Computed values

HCHO* decomposition to CH2* + O* over Ir(111) in the presence of coadsorbed ethylcyclopentadienyl (EtCp) at 1.9 nm⁻² (A = 1.61 nm²) was studied in RPBE//rev-vdW-DF2 (remark: an adsorbed state may be short-lived), where its reverse activation barrier from the separately adsorbed products equals 1.42 eV.
NH3* → NH2* + H* on Cp-precovered Mo(321) (2.4 Cp/nm²) (A = 1.67 nm²) was studied in rev-vdW-DF2 (remark: this method missed its lab check on clean surfaces' barriers; the layer rearranges into a lower form than its reference; the layer has a lower arrangement that the search missed), where its reverse activation barrier from the separately adsorbed products equals 2.08 eV.
the elementary step H2O2* → OOH* + H* on CO-covered Rh(111) with 9.9 preadsorbed CO per nm² (A = 1.01 nm²) was studied in RPBE//rev-vdW-DF2 (remark: an adsorbed state may be short-lived), where its reverse activation barrier from the separately adsorbed products equals 0.71 eV.
the surface reaction SiH2Cl2* → SiH2Cl* + Cl* on the (111) face of NiSi with mixed Ni–Si termination and 1.9 preadsorbed OCH(CH3)CH2N(CH3)2 per nm² (1.54 nm² cell, dmap: 1-dimethylamino-2-propoxide) was studied in r2SCAN+rVV10//rev-vdW-DF2 (remark: the same calculation in rev-vdW-DF2 missed its lab check on clean surfaces' barriers; the layer has a lower arrangement that the search missed; the barrier may be too high, as the path starts above the reactants' lowest state; only an estimate, as no saddle converged), where its reverse activation barrier from the separately adsorbed products equals 1.97 eV and its energy of the transition state relative to the gas-phase reactant equals 0.09 eV.
Within RPBE//rev-vdW-DF2, the reaction SiHCl3* → SiHCl2* + Cl* on Si-terminated PtSi(011) (axes b < a < c) precovered with 6.3 Cl per nm² (A = 1.58 nm²) (remark: the layer rearranges into a higher form than its reference, and a lower one may exist; the barrier may be too high, as the path starts above the reactants' lowest state; the surface itself rearranges) is found to have a reverse activation barrier from the separately adsorbed products of 1.17 eV.